Calculated properties

1. (110) YNb2Ga4 surface [I4/mmm]: the study of adsorption in HSE06 (starting from r²SCAN's structures) HSE06 ΔE_ads(N) -1.46 eV
2. (001) Ce2Ni2Rh4B surface [I4/mmm]: the study of adsorption in HSE06 (starting from r²SCAN's structures) HSE06 ΔE_ads(N) -0.11 eV, HSE06 ΔE_ads(O) -1.16 eV, HSE06 adsorption energy of N relative to that of O 1.053 eV
3. (0001) GaZr4N3 surface [P63/mmc]: the study of adsorption in HSE06 (starting from r²SCAN's structures) HSE06 ΔE_ads(N) -2.62 eV